When a rutile TiO₂ supercell (8 formula units) containing 1 oxygen vacancy and 2 Al substituting for Ti ((110) film, biaxial strain η = -2%, minimum-energy configuration among those sampled, Cm space group, ideal rutile coordinates with a ≤ b, single domain, strain-clamped, at 0 K) is calculated with r2SCAN+rVV10 with PBEsol's Born charges and ε∞ (remark: this method missed its lab check; r2SCAN+rVV10 missed a lab check of how strain shifts anatase's soft mode; undoped rutile TiO2 comes out much too soft), the polarization induced by 1 MV/cm (normal to the film, in the softer sense) is 2.07 μC/cm² and the energy density stored at 1 MV/cm (normal to the film, in the softer sense) is 1.04 J/cm³.